{"compound": "Sc2OsNi", "space_group": "P4/mmm", "method": "revTPSS", "theoretical energy band gap [eV]": 0.00}
{"compound": "TiCoSi", "space_group": "Pnma", "system": "+2% [100] uniaxial strain, lateral dimensions fixed", "method": "PBEsol", "theoretical energy band gap [eV]": 0.00}
{"compound": "SrCu₄Sn₂", "space_group": "I4/mcm", "method": "HISS", "mean atomic volume [Å³ per atom]": 18.8}
{"compound": "ordered Mg₀.₂Cd₀.₈S₀.₆Se₀.₄", "space_group": "C2/m", "method": "r2SCAN", "mean distance d_avg of the 6 nearest atoms from the Mg site [Å]": 2.698}
{"compound": "Hf₂IrSi₂", "space_group": "P4/mbm", "method": "PET-OMat-S (machine-learned potential)", "remark": "without LO-TO splitting", "top zone-centre optical mode [cm-1]": 461}
{"compound": "InAl₂N₂Sb", "space_group": "P3m1", "method": "r2SCAN", "mean atomic volume [Å³ per atom]": 18.1}
{"compound": "Ti4CoAg8Al3", "space_group": "P4/mmm", "system": "at 8 GPa", "method": "HSEsol", "mean atomic volume [Å³ per atom]": 15.2}
{"compound": "Ti₃Mo₂Al", "space_group": "P4/mmm", "system": "pressurized to 12 GPa", "method": "r2SCAN", "lattice constant a [Å]": 3.162, "unit-cell parameter c [Å]": 8.963, "crystallographic density Dx [g/cm³]": 6.718, "mean nearest-neighbor separation [Å]": 2.653, "d_min(Al–first shell) [Å]": 2.732, "longest Al–X distance (X = first-shell neighbor) [Å]": 3.162}
{"compound": "Rh₅Fe", "space_group": "P4/mmm", "method": "WC", "remark": "not the ground state; doubtful", "magnetocrystalline anisotropy energy (positive for an easy axis) [meV atom⁻¹]": -0.029, "MCA energy density (+ easy axis, − easy plane) [MJ/m³]": -0.359}
{"compound": "AgCuIn2S4", "space_group": "I-42m", "method": "PBEsol+D3(BJ)", "mean atomic volume [Å³ per atom]": 21.8}
{"compound": "TaCd₁₂", "space_group": "Im-3", "method": "r2SCAN", "D(E) averaged from about 0.4 eV below to about 0.4 eV above EF [states/eV per atom]": 0.383}
{"compound": "Al₂NP", "space_group": "R3m", "system": "under biaxial strain of +1.6% in the (10-10) plane", "method": "r2SCAN+D3(BJ)", "mean atomic volume [Å³ per atom]": 15.1}
{"compound": "K₂Sc₂As₂O", "space_group": "I4/mmm", "method": "r2SCAN+rVV10", "remark": "doubtful: the gap is so narrow that the bands may be crossed or inverted", "theoretical energy band gap [eV]": 0.12}
{"compound": "Pb₂ZnS₂Se", "space_group": "Cmc2₁", "method": "LDA", "reciprocal of the direction-averaged inverse hole effective mass [mₑ]": 0.753}
{"compound": "Ba3Ta2CrO9", "space_group": "P-3m1", "system": "+2% uniaxial strain along [0001]", "method": "r2SCAN", "lattice constant a [Å]": 5.697, "unit-cell parameter c [Å]": 7.162, "crystallographic density Dx [g/cm³]": 8.001, "mean nearest-neighbor separation [Å]": 2.178, "d_min(Cr–first shell) [Å]": 2.047, "longest Cr–X distance (X = first-shell neighbor) [Å]": 2.047}
{"compound": "CsPbBr₃ (cesium lead bromide)", "space_group": "R-3c", "method": "TPSS", "remark": "doubtful: it includes the strain energy of another functional's geometry", "energy relative to the Pnma phase [meV atom⁻¹]": -2.16}